Computed values

When the band of the skeletal bend at N bonded to two C and two Ir (mixed with the skeletal bend at Ir bonded to 9 Ir and N; the 3rd highest in wavenumber of 3 such; one mode per cell) at the reacting site after the step Hf(NMe2)4 → Hf(NMe2)3* + NMe2* on pristine Ir(111) slab (1.0 nm² per periodic cell) is calculated with r2SCAN+rVV10 (remark: the product may have lower forms), the contrib. of named motion to band is 48 %.

We ran r2SCAN+rVV10 on the band of the rock of CH3 bonded to Si (the highest in wavenumber of 3 such; 3 modes per cell) at the reacting site before the step O-SiMe3* + SiCl4 → O-SiCl3* + SiMe3Cl (earlier: SiMe3(NMe2) binds at O-H and loses NMe2 as HNMe2) on α-cristobalite SiO2(101) with 4.9 single silanols per nm² (1.6 nm² cell) and found that its contrib. of named motion to band is 68 %.

When the band of the bend of OH bonded to two Al and Ru (the lower in wavenumber of 2 such; one mode per cell) at the reacting site after the step Ru(chd)(CO)3 → Ru(chd)(CO)2* + CO (chd = 1,3-cyclohexadiene) on hydroxyl-covered (0001) face of alpha-Al₂O₃ with 15.3 bridged OH groups/nm² (1.4 nm² per periodic cell) is calculated with r2SCAN+rVV10 (remark: the product may have lower forms), the contrib. of named motion to band is 72 %.

We ran r2SCAN+rVV10 on the band of the up-and-down vibration of H bonded to three Mo (mixed with the in-plane vibration of H bonded to three Mo; the lower in wavenumber of 2 such; one mode per cell) at the reacting site before the step SiH2* → SiH* + H* (earlier: SiH4 dissociates at its bond to H, then the fragment gives H to the face) on pristine Mo(110) slab (1.1 nm² per periodic cell) and found that its contrib. of named motion to band is 78 %.

We ran r2SCAN+rVV10 on the band of the bend of SiH bonded to B, C and two Si (the lower in wavenumber of 2 such; one mode per cell) at the reacting site after the step BH3(g) → BH2* + H* (at the two atoms of one dimer (bare Si and bare C)) on clean (2 × 1) Si(001) surface (2.4 nm² per periodic cell) (remark: the product may have lower forms) and found that its contrib. of named motion to band is 63 %.

We ran r2SCAN+rVV10 on the band of the Hf-O stretch of O bonded to two Hf and Ru (mixed with the antisymmetric Hf-O stretch of O bonded to three Hf and Ru; Ru-O stretch of O bonded to two Hf and Ru; the higher in wavenumber of 2 such; one mode per cell) at the reacting site after the step O-H* + RuCp2 → O-Ru(C5H5)* + CpH on hydroxylated m-HfO₂(1̄11) surface (OH coverage: 2.3 nm⁻² terminal, 2.3 nm⁻² bridging) (1.3 nm² per periodic cell) (remark: the product may have lower forms; less sure, as it couples to atoms that were held) and found that its contrib. of named motion to band is 45 %.

When the band of the wag of SiH2 bonded to two O (mixed with the antisymmetric Si-O stretch of O bonded to Ga and Si; one mode per cell) at the reacting site after the step O-H* + O-SiH3* → (O)2SiH2* + H2 (earlier: SiH3(NiPr2) binds at O-H and loses NiPr2 as HNiPr2) on a-InGaZnO₄ terminated by OH at an areal density of 6.9 nm⁻² (1.2 nm² per periodic cell) is calculated with r2SCAN+rVV10 (remark: one small patch, and a learned potential made the glass; the product may have lower forms), the contrib. of named motion to band is 54 %.